DFT results

Calculations on amorphous Ru80P20 with one Ru atom replaced by Si (sample mean, one value per site) with RPBE on r²SCAN geometries (remark: not checked against measurements; a learned potential made the glass; sites were chosen for an easy hop of the host's atom) yield a binding energy with an adjacent ruthenium vacancy, positive when binding is favorable of 0.15 eV and a migration barrier into a neighboring Ru vacancy of 0.61 eV.

With PBEsol on r²SCAN geometries, we obtain for K on Ru's site in amorphous Ru80P20 (mean over sites) (remark: not checked against measurements; a learned potential made the glass; only 1 site gave a value; sites were chosen for an easy hop of the host's atom) a binding energy with an adjacent ruthenium vacancy, positive when binding is favorable of 1.17 eV.